{"compound": "Al4Ni2RhIr", "system": "(11-20)-oriented slab, about 8 Å thick ({110} on the underlying cubic axes), with Ga for the outermost Al", "method": "PBEsol", "average nearest-neighbor distance [angstrom]": 2.486, "out-of-plane distance between the outermost atoms [angstrom]": 6.590, "shortest interatomic distance between a substituted site and the remainder of the film [angstrom]": 2.542}